Relaxed structures from a DFT study of these cases:
- a Si dangling bond (backed by two Si and one O) with added NH2 near the interface of HfO2 on Si(001)
- a Si dangling bond (backed by two Si and one O) near the interface of HfO2 on Si(001)

They can include metastable forms and reference structures, such as a clean host or a free molecule. Learned potentials proposed many of the starting structures, and made any amorphous part.

A periodic cell (H5Hf39NO90Si104), relaxed in HSE06:
239
Lattice="10.8885 0 0 0 10.8885 0 -0.3885 -0.5417 31.6355" pbc="T T T"
O 6.497 9.598 0.002
O 1.38 9.368 0.225
O 1.198 4.176 0.308
Si 7.649 8.419 0.422
Si 0.194 10.482 0.42
Si 5.39 10.753 0.47
Si 2.409 3.1 0.566
Si 5.833 5.001 0.74
Si 10.869 5.212 0.667
Si 7.447 3.21 0.784
Si 2.425 8.241 0.806
Si 1.236 1.341 1.697
Si 9.341 9.507 1.721
Si 6.548 1.369 1.893
Si 3.978 4.138 1.943
Si 6.69 6.825 1.913
Si 3.946 9.565 1.936
Si 9.308 4.058 1.953
Si 1.113 6.776 2.016
Si 8.026 0.005 3.139
Si 2.55 0.063 3.21
Si 10.729 2.629 3.165
Si 10.609 8.177 3.241
Si 5.211 2.689 3.306
Si 2.58 5.466 3.289
Si 8.047 5.503 3.312
Si 5.288 8.157 3.256
Si 1.196 4.036 4.55
Si 1.157 9.549 4.537
Si 9.361 1.33 4.564
Si 6.627 4.09 4.587
Si 3.911 6.829 4.636
Si 6.676 9.537 4.552
Si 3.873 1.352 4.659
Si 9.369 6.828 4.687
Si 5.292 -0.02 5.932
Si 10.701 -0.015 5.942
Si 8.002 2.712 5.917
Si 10.757 5.418 5.94
Si 2.517 8.191 5.932
Si 2.522 2.722 5.98
Si 5.266 5.439 5.964
Si 7.982 8.191 5.975
Si 1.162 1.35 7.305
Si 6.64 1.351 7.298
Si 3.902 4.08 7.329
Si 9.366 4.07 7.277
Si 1.201 6.794 7.315
Si 6.626 6.814 7.306
Si 3.909 9.52 7.282
Si 9.353 9.526 7.332
Si 2.549 -0.007 8.626
Si 8.01 5.444 8.619
Si 7.986 -0.006 8.684
Si 5.274 2.704 8.665
Si 10.706 2.718 8.655
Si 2.553 5.441 8.695
Si 10.709 8.145 8.67
Si 5.247 8.153 8.652
Si 3.884 1.336 10.01
Si 9.358 1.368 10.02
Si 1.175 4.06 10.036
Si 6.657 4.098 9.978
Si 3.93 6.795 10.045
Si 9.35 6.77 10.025
Si 1.211 9.516 9.991
Si 6.596 9.507 10.022
Si -0.136 0.005 11.336
Si 8.012 2.765 11.346
Si 5.22 -0.024 11.379
Si 2.536 2.688 11.39
Si 5.3 5.41 11.375
Si 10.715 5.422 11.404
Si 7.937 8.101 11.355
Si 2.556 8.166 11.368
Si 6.576 1.44 12.62
Si 9.347 9.504 12.577
Si 3.931 4.042 12.715
Si 1.236 6.78 12.721
Si 1.188 1.334 12.788
Si 9.36 4.07 12.791
Si 6.619 6.74 12.801
Si 3.876 9.497 12.787
Si 7.98 0.052 13.796
Si 10.68 8.155 13.945
Si 5.263 2.704 14.12
Si 2.64 5.42 14.083
Si 5.211 8.091 14.132
Si 2.534 -0.022 14.184
Si -0.132 2.734 14.16
Si 7.989 5.38 14.196
Si 6.675 9.6 15.139
Si 9.235 1.323 15.287
Si 9.463 6.774 15.399
Si 1.111 9.421 15.414
Si 3.957 1.311 15.549
Si 1.308 4.098 15.502
Si 6.586 4.03 15.589
Si 3.916 6.724 15.621
Si 8.105 8.35 16.418
Si 10.317 10.6 16.545
Si 1.976 7.617 16.635
Si 5.544 -0.009 16.734
Si 0.329 5.868 16.701
Si 7.672 2.296 16.76
Si 2.908 2.967 16.875
Si 5.137 5.205 17.089
O 9.17 9.49 17.187
O 6.627 1.115 17.3
O 6.971 7.666 17.315
O 4.025 4.022 17.549
O 10.585 0.416 18.009
H 8.368 2.835 17.952
H 2.17 8.047 18.037
O 4.995 9.906 17.952
O -0.032 5.415 18.207
O 2.345 2.32 18.266
O 5.729 5.756 18.514
Hf 5.976 7.996 19.026
Hf 9.225 10.223 19.296
Hf 0.995 1.391 19.443
O 7.722 8.966 19.404
O 1.675 10.295 19.528
O 3.909 7.892 19.567
Hf 3.679 9.999 19.697
O 10.572 2.83 19.776
O 8.576 6.137 19.85
O 8.08 0.882 19.884
O 4.325 1.061 19.941
O 5.967 3.006 20.042
Hf 10.112 4.848 19.952
Hf 3.936 3.167 20.206
O 10.111 8.742 20.297
Hf 6.829 4.949 20.446
O 2.483 4.561 20.483
O 8.503 3.766 20.641
O 5.491 9.728 20.611
O 6.518 7.116 20.733
O 10.488 0.373 20.764
Hf 6.241 0.897 20.773
O 4.814 5.055 21.048
O 2.086 1.975 21.05
Hf 3.338 6.615 21.128
Hf 8.381 7.84 21.164
Hf 9.21 2.001 21.367
O 0.34 5.268 21.533
Hf 0.854 9.572 21.462
O 1.517 7.639 21.569
O 2.942 10.068 21.62
O 7.623 9.875 21.886
O 7.317 1.925 22.186
O 4.036 2.882 22.235
Hf 1.658 3.805 22.274
O 4.419 7.668 22.319
O 9.137 6.347 22.416
O -0.224 2.813 22.549
O 6.898 4.931 22.494
O 5.242 0.466 22.639
Hf 3.195 0.86 22.731
Hf 5.704 9.105 22.746
O 10.187 8.729 22.841
O 3.037 5.438 22.922
Hf 0.157 6.76 22.99
Hf 5.012 4.528 23.215
O 7.418 7.953 23.243
O 1.082 -0.255 23.253
O 9.236 0.752 23.389
O 2.037 2.249 23.664
Hf 8.622 9.745 23.71
Hf 7.839 6.001 24.016
Hf 0.212 1.469 24.074
Hf 6.775 1.479 24.093
O 0.869 5.039 24.05
O 1.635 7.724 24.337
O 5.95 3.227 24.405
O 6.678 10.348 24.416
O 3.315 -0.264 24.483
O 5.739 5.981 24.515
O 9.936 6.639 24.835
O 4.985 8.574 24.756
Hf 2.617 5.991 24.933
O 3.666 4.246 25.073
O 8.551 4.405 25.213
Hf 1.668 9.574 25.251
O 0.252 2.846 25.531
O 5.142 1.315 25.602
O 8.863 9.596 25.7
O 0.736 0.391 25.779
O 7.992 1.501 25.759
Hf 10.518 4.788 25.76
O 7.66 7.026 25.845
Hf 4.798 10.256 25.889
Hf 5.688 7.241 26.104
Hf 4.402 2.994 26.372
O 1.417 5.644 26.531
O 3.662 6.819 26.484
Hf 9.424 7.759 26.564
O 0.353 8.705 26.714
O 3.07 9.478 26.774
Hf 7.816 3.272 26.856
O 5.955 4.165 26.898
O 6.24 9.179 27.047
Hf 8.031 -0.144 27.306
Hf 0.499 1.81 27.346
O 2.533 2.666 27.319
O 9.794 3.372 27.351
O 9.917 5.977 27.51
O 4.522 0.289 27.948
O 9.844 0.477 27.858
O 7.13 1.687 28.025
Hf 2.329 6.633 28.093
O 6.121 6.72 28.129
O 8.916 8.885 28.21
O 1.456 0.201 28.544
O 7.844 4.313 28.734
O 3.686 5.262 28.669
Hf -0.052 9.708 28.689
O 4.745 2.926 28.765
Hf 3.137 9.909 28.783
Hf 5.867 4.864 28.883
Hf 10.105 4.604 29.021
O 1.663 8.44 28.956
O 0.553 2.952 29.073
Hf 2.533 3.576 29.138
O 6.968 -0.454 29.179
O 1.225 5.325 29.178
Hf 6.405 8.475 29.181
Hf 5.659 1.144 29.279
O 4.426 8.47 29.299
O 7.502 7.397 30.532
O 10.262 10.207 30.526
O 4.488 0.015 30.687
O 2.769 2.448 30.765
O 5.415 4.841 30.802
H 3.677 7.086 30.794
H 7.274 2.31 30.945
O 9.799 5.114 30.911
H 2.394 5.998 30.864
N 2.887 6.746 31.323
